crystal; symmetry; case; functional; result
CaAgCuSi2; I-4m2; at 6 GPa; r2SCAN meta-GGA; "unit-cell edge length a 4.055 Å; c-axis length 10.09 Å; mass density 5.356 g/cc; ⟨dNN⟩ 2.509 Å; minimum first-shell distance around Ca 3.085 Å; maximum first-shell bond length around calcium 3.237 Å"
PbCdSnS3; P3m1; -0.75% biaxial strain in the (0001) plane; HSE06 hybrid DFT; "unit-cell edge length a 4.041 Å; c-axis length 10.00 Å; mass density 6.274 g/cc; ⟨dNN⟩ 2.832 Å; minimum first-shell distance around S 2.745 Å; maximum first-shell bond length around sulfur 2.974 Å"
Co2Ta3W; Fmm2, orthorhombic; -; r2SCAN meta-GGA; "unit-cell edge length a 4.902 Å; length of lattice vector b 8.603 Å; c-axis length 8.501 Å; mass density 15.65 g/cc; ⟨dNN⟩ 2.536 Å"
ordered LiIn0.5Ga0.5Te2; I-4, tetragonal; 8 GPa; r2SCAN meta-GGA; "unit-cell edge length a 5.975 Å; c-axis length 11.77 Å; mass density 5.603 g/cc; ⟨dNN⟩ 2.544 Å; mean distance between the lithium site and the 4 closest atoms 2.526 Å"
AlGaNbTi; Pmmm, orthorhombic; biaxial ε∥ = -1%, (100) plane; r2SCAN meta-GGA; "unit-cell edge length a 3.964 Å; length of lattice vector b 3.964 Å; c-axis length 4.047 Å; mass density 6.201 g/cc; ⟨dNN⟩ 2.803 Å; minimum first-shell distance around Al 2.803 Å"
Mg5S4Te; I-4m2; -1% biaxial strain in the (001) plane; r2SCAN meta-GGA; "unit-cell edge length a 4.099 Å; c-axis length 29.14 Å; mass density 2.559 g/cc; ⟨dNN⟩ 2.492 Å; minimum first-shell distance around S 2.462 Å; maximum first-shell bond length around sulfur 2.474 Å"
wurtzite Si0.5Ge0.5; P63mc, hexagonal; 4 GPa; HSE06 hybrid DFT; "unit-cell edge length a 3.854 Å; c-axis length 6.367 Å; mass density 4.084 g/cc; ⟨dNN⟩ 2.365 Å; minimum first-shell distance around Ge 2.365 Å; maximum first-shell bond length around germanium 2.381 Å"
Zn6SSe2Te3; Pm; -; r2SCAN meta-GGA; "unit-cell edge length a 7.150 Å; length of lattice vector b 4.144 Å; c-axis length 10.11 Å; mass density 5.353 g/cc; ⟨dNN⟩ 2.465 Å; lattice parameter β (conventional cell) 90.31 °"
Cr2MnO6Sn; R3, rhombohedral; -; r2SCAN meta-GGA; "unit-cell edge length a 5.169 Å; c-axis length 13.82 Å; mass density 5.821 g/cc; ⟨dNN⟩ 1.993 Å"
CaLa2O6Zr; R-3, rhombohedral; -; DFT (PBEsol); "unit-cell edge length a 5.955 Å; c-axis length 14.31 Å; mass density 5.727 g/cc; ⟨dNN⟩ 2.162 Å"
LiGaF4; Cmmm; -; r2SCAN meta-GGA; "unit-cell edge length a 6.286 Å; length of lattice vector b 6.611 Å; c-axis length 2.989 Å; mass density 4.082 g/cc; ⟨dNN⟩ 1.901 Å"
CSi6Sn; Cm, monoclinic; -; r2SCAN meta-GGA; "unit-cell edge length a 12.30 Å; length of lattice vector b 3.711 Å; c-axis length 6.595 Å; mass density 3.350 g/cc; ⟨dNN⟩ 2.168 Å; lattice parameter β (conventional cell) 99.66 °"
AgAsIn2S2; I-4m2, tetragonal; -; r2SCAN meta-GGA; "unit-cell edge length a 4.170 Å; c-axis length 17.87 Å; mass density 5.093 g/cc; ⟨dNN⟩ 2.542 Å"
Pt6GaGe; I-42m; -; DFT (PBEsol); "unit-cell edge length a 5.484 Å; c-axis length 7.916 Å; mass density 18.31 g/cc; ⟨dNN⟩ 2.568 Å"
ordered In0.4Al0.6N; R-3m, rhombohedral; 5 GPa; r2SCAN meta-GGA; "unit-cell edge length a 3.010 Å; c-axis length 37.42 Å; mass density 6.458 g/cc; ⟨dNN⟩ 2.099 Å; minimum first-shell distance around N 2.054 Å; maximum first-shell bond length around nitrogen 2.262 Å"
BeS4Zn3; R3m, rhombohedral; [1-100] axis strained uniaxially by +0.8%; r2SCAN meta-GGA; "unit-cell edge length a 3.742 Å; c-axis length 36.54 Å; mass density 3.769 g/cc; ⟨dNN⟩ 2.246 Å; minimum first-shell distance around Zn 2.308 Å; maximum first-shell bond length around zinc 2.329 Å"